transition-state theory on rev-vdW-DF2//r2SCAN+rVV10 (no better than guessing on published processes) gives the initial uptake of MoO2Cl2 after the inhibitor phenol (100 Pa; a full layer wherever it stays) on bare Mo(110) versus amorphous Si3N4 with 4.3 NH2 and 4.3 NH per nm² (precursor at 10 Pa) (remark: this method missed its lab check on sticking probabilities; first steps on ideal surfaces, not a film's selectivity; one patch of a glass that a learned potential made; the limits are for a further step that takes 1 s or no time; the slab has a lower form; this approach missed its lab check on selectivity; uptake on Mo(110) is rough) a lower bound on the uptake rate on Mo(110) relative to that on Si$_3$N$_4$ at 250 °C, as log10 of -3.2 and a maximum log10 ratio of uptake rates, Mo(110) over Si$_3$N$_4$, at 250 °C (upper bound) of 2.4.